{"compound": "Ti-substituted 4H-SiC (P63mc, 2.78% of Si atoms replaced, dopant density 1.3×10²¹ cm⁻³)", "system": "uncharged dopants in a regular array, each on a quasi-cubic site next to 4 carbon atoms, r2SCAN lattice as before doping, 3m symmetry at the dopant, SOC ignored", "method": "HSE06 on r2SCAN geometries", "remark": "this method missed its lab check; another form is close in energy, and other methods may prefer it; other states lie between the host-like edges", "calculated doping-induced change in the separation of the host-like conduction and valence band edges [eV]": 0.010}
{"compound": "boundary diffusion of V in hcp Ru along the (101̄2)[12̄10] symmetric tilt boundary", "method": "RPBE", "remark": "the same calculation in r2SCAN missed its lab check; may depend on the cell's width", "activation energy difference relative to bulk diffusion, along the easiest direction [eV]": -1.01, "Qgb − Qv + E_seg (minimum over directions, E_seg < 0 for segregation) [eV]": -1.37}
{"compound": "fluorinated (101̄0) facet of wurtzite-phase ZnO carrying 11.9 F per square nanometre", "system": "ligand transfer F* + ZrCl4 → Cl* + ZrFCl3, which hands Cl to a top Zn atom (originally bonded to 4 F and 1 O), 1.34 nm² surface cell", "method": "rev-vdW-DF2//r2SCAN+rVV10", "remark": "not checked against measurements; the surface is metastable, as it has a lower form", "ΔE_min of the bound states found relative to the separated reactants [eV]": -2.34, "E(separated products) − E(most strongly bound state found) [eV]": 1.58}
{"compound": "Os_1 on Au(100)", "method": "PBEsol", "remark": "the same calculation in r2SCAN+rVV10 missed its lab check on barriers; the adatom is metastable, as it's lower once it enters or rearranges the surface", "adatom migration barrier for hopping in the most favourable direction [eV]": 1.690, "adatom–surface atom exchange barrier, Eex [eV]": 0.124}
{"compound": "TiC (titanium carbide)", "space_group": "#225", "system": "vacancy-mediated iron diffusion, Ti sublattice, paired with V_Ti, rich limits at the elemental references or the onset of spontaneous vacancy formation, other compounds not considered", "method": "RPBE on r2SCAN geometries", "remark": "the same calculation in r2SCAN missed its lab check; an upper bound; a lower path may be missing; diffusion in real samples may be far faster", "Ti-rich activation energy for diffusion via equilibrium vacancies [eV]": 9.10, "C-rich activation energy for diffusion via equilibrium vacancies [eV]": 8.60}
{"compound": "formation of neutral [Pt(NO₃)(OH)(H₂O)₂] and H⁺ from the [Pt(NO₃)(H₂O)₃]⁺ cation in water", "system": "ligand, in any protonation state: nitrate", "method": "PBE0-D3(BJ)/SMD//B3LYP-D4 with 12 explicit outer waters", "remark": "the same calculation in ωB97M-V/SMD missed its lab check; the method's mean absolute error on like measurements is 2.2 log units", "acid ionization constant (pK_a) at 25 °C": 0.4}
{"compound": "gas-phase protolysis NbH3Cp2 + N2H4 → NbH3(NH2NH)Cp + CpH", "method": "ωB97X-D3(BJ)", "interatomic distance R(Nb-N) of the newly created bond in the first product [Å]": 1.99, "Mayer bond index for the Nb-N bond formed in the first product": 1.21, "Nb Hirshfeld charge (first product) [e]": 0.47, "H-C distance (new bond, second product) [Å]": 1.11, "second-product Mayer bond order for the newly created H–C bond": 0.92}
{"compound": "amorphous multicomponent oxide with In, Ga and Zn cations in a mole ratio of 2:3:1", "system": "O atom (bonded to 1 In, 1 Ga and 1 Zn; 3.97 Å from the defect) at an O vacancy (charge 0; the missing O was bonded to 1 In and 2 Ga; nearest metals In at 1.3 Å, Ga at 1.8 Å, Ga at 2.4 Å, In at 3.3 Å and Zn at 3.5 Å)", "method": "r2SCAN", "remark": "such values missed their lab check; a learned potential made the glass", "electric quadrupole coupling constant C_Q of the O-17 nucleus [MHz]": 5.07, "EFG tensor asymmetry": 0.12}